DFT results

amorphous InGaZnO4 with 6.9 OH per nm², reaction O-H* + O-Zr(NMe2)3* → (O)2Zr(NMe2)2* + HNMe2 (later ligand exchange; following O-H* + Zr(NMe2)4 → O-Zr(NMe2)3* + HNMe2; the grafted Zr is bonded to one O and one OH of the surface), 1.16 nm² cell by HSE06-D3(BJ)//r²SCAN+rVV10 (remark: r2SCAN+rVV10 missed its lab check on barriers; a lower path may exist; may be largely strain; one patch of a glass that a learned potential made; the saddle may be that of another motion) => Ea (relative to an intermediate) 0.07 eV
OSiO(ads) → SiO(ads) + O(ads) on the Ru(10-15) surface by rev-vdW-DF2 (remark: this method missed its lab check) => ETS − EIS, with the adsorbed reactant as initial state 1.12 eV
a-SiO2 (4.1 OH/nm²), (cyclopentadienyl)tris(dimethylamido)hafnium adsorbed on a full inhibitor layer of acetic acid (bound by AcOH + OH* → C2H3O2* + H2O; 3.4 per nm²), less one molecule per cell,, 1.45 nm² periodic slab, gas held at 10 Pa by transition-state theory on optB88-vdW//r²SCAN+rVV10 (remark: not checked against measurements; one patch of a glass that a learned potential made; the slab has a lower form; with estimated vibrations) => common logarithm of the fraction of sites occupied by the intact molecule at equilibrium at 250 °C, disregarding reactions -4.5
a Si dangling bond (backed by two Si and one O) near the interface of HfO2/SiO2 on Si(001), 0.5 Å into the Si from interface 4, the lower (001) face of Si against SiO2, total charge 0, reaction: Si-H + H2O → Si-OH + H2 by RPBE (remark: one path at one site in one model; not checked against measurements) => relative energy of the initial configuration (zero: neutral passivated defect alone + gaseous H2O) -0.68 eV
amorphous InZnO_x (In/Zn = 2/1), O atom (bonded to 2 In and 1 Zn; 3.84 Å from the defect) at an O vacancy (charge 0; the missing O was bonded to 3 In; nearest metals In at 1.4 Å, In at 2.1 Å, In at 2.4 Å, In at 3.3 Å and In at 3.3 Å) by HSE06 on r²SCAN geometries (remark: such values missed their lab check; a learned potential made the glass) => oxygen-17 quadrupolar coupling C_Q 4.97 MHz
Si, Cu_Si defect, net spin moment: 0 μB for charge -1, 1 μB for charge -2 by HISS (remark: the spin is unsure) => configuration coordinate displacement ΔQ for the -1/-2 transition 2.80 amu^½ Å, peak atomic displacement for the -1/-2 charge-state pair 0.18 Å
MoOF4 + H2 → MoH(OH)F4 (addition, gas phase) by PBE0-D3(BJ)//ωB97X-D3(BJ) (remark: not checked against measurements) => reaction enthalpy ΔHr (298 K) 117.2 kJ mol⁻¹
amorphous GaZnO_x (Ga/Zn = 1/1), Ga atom (neighbours O at 1.82, 1.84, 1.85 and 1.89 Å; nearest metal Ga at 3.10 Å; 4.08 Å from the defect) at interstitial H (charge 0; as H on metal; nearest metals Zn at 1.7 Å, Zn at 1.9 Å, Ga at 3.1 Å, Zn at 3.4 Å and Ga at 3.6 Å) by r2SCAN meta-GGA (remark: a learned potential made the glass; the structure isn't a minimum in HSE06; this method's Ga and In couplings were 30 to 70% too small in two measured radicals; the isotropic part lacks core polarization; this form is never the stable one in HSE06) => ⁶⁹Ga isotropic HFC constant -14.5 MHz, smallest-magnitude principal value of the ⁶⁹Ga hyperfine tensor -12.9 MHz, intermediate-magnitude ⁶⁹Ga A-tensor principal component -14.9 MHz, largest-magnitude principal value of the ⁶⁹Ga hyperfine tensor -15.7 MHz
VSi2 (space group P6222), O_i defect by LAK + defect scattering theory (remark: not checked against measurements; only the initial slope, as a whole at.% may add far less) => direction-averaged residual resistivity per atomic percent in the dilute limit 50.9 μΩ cm per at.%
non-crystalline Si3N4, reaction Si-N + NH3 → Si-NH2 + H-N of one molecule with one Si-N bond, for one representative 1.74 Å Si–N bond, attacked Si coordinated by 4 N, leaving N by 3 Si, at 109° and 130° to the breaking bond by PBE0-D3(BJ) on r²SCAN+rVV10 geometries (remark: not checked against measurements; a learned potential made the glass; other bonds change too) => ΔE(free molecule + empty glass → pre-reaction complex) 1.05 eV
monoclinic HfO2, N_i defect, net spin moment: 0 μB for charge -1, 1 μB for charge -2 by HSE06 hybrid DFT (remark: one charge is never the lowest (negative U); the carrier changes its orbital on the way; one vibration describes it poorly; from an extrapolated curve; such barriers missed their lab check, and real ones can be far lower) => classical electron capture barrier at charge -1 from the configuration coordinate diagram 0.45 eV, Marcus barrier height for electron trapping at the defect with charge -1 0.33 eV
amorphous InGaO_x (In/Ga = 3/1), O atom (bonded to 4 In at 2.08 to 2.28 Å), quenched structure 1, no defects by LAK on r²SCAN geometries (remark: such values missed their lab check; a learned potential made the glass) => oxygen-17 quadrupolar coupling C_Q 1.67 MHz
pristine W(110), H2 adsorbed on a full inhibitor layer of aniline (bound by aniline → C6H6N* + ½ H2; 2.0 per nm²), cell footprint 1.48 nm² by r²SCAN+rVV10 (remark: includes a rearrangement of the surface; the adsorbed molecule has a nearly broken bond) => change in the cell's dipole moment on adsorption (positive if its positive end points outward) -0.11 e Å, change in work function upon adsorption 0.14 eV, zero-point energy correction to the adsorption energy 0.11 eV, harmonic ΔS of adsorption at 250 °C and 1 bar -121 J/(mol K)
InMe3 adsorbed on bare α-Al2O3(0001), coverage 0.73 per nm², reacted: split into InCH3 (on O) and 2 × CH3 (on Al), 2 In-C bonds opened by rev-vdW-DF2//r²SCAN+rVV10 (remark: not checked against measurements; other products may be lower) => adsorption energy of the reacted state relative to the gas-phase molecule (negative if exothermic) -2.88 eV
bare Al(111) surface, O atom (bonded to 3 Al of the surface) of the adsorbed product of the step MoO2Cl2 → MoOCl2* + O*, at a coverage of 0.91/nm² by RPBE ΔSCF on r²SCAN+rVV10 geometries (remark: not checked against measurements; the product may have lower forms) => O 1s BE shift (after adding the work function of the surface without adsorbates, reference: O attached to Mo in MoO2Cl2 vapor) -3.34 eV
tetragonal PbTiO3 (space group P4mm), Cu on Pb's site by r2SCAN meta-GGA (remark: the spin is unsure) => number of unpaired electrons per defect of charge +1 0.0, number of unpaired electrons per defect of charge 0 1, number of unpaired electrons per defect of charge -1 0.0, Cu site-projected magnetic moment inside the PAW augmentation sphere, defect charge 0 0.59 Bohr magnetons